DFT results

Calculations on BaO$_5$Sr$_4$ in No. 166 with r2SCAN+rVV10 yield a net magnetic moment μ of 0.0 Bohr magnetons per atom.
Calculations on antiperovskite NSbSr$_3$ with r²SCAN yield a formation energy from the elements of -1.1 eV atom⁻¹.
Calculations on a CeMg$_2$Rh(110) slab in No. 63 with r²SCAN yield a vacuum work function of 2.7 eV.
Calculations on Ag$_{16}$Ge$_8$HgMg$_7$O$_{32}$ in No. 82 with r²SCAN yield a net magnetic moment μ of 0.0 Bohr magnetons per atom.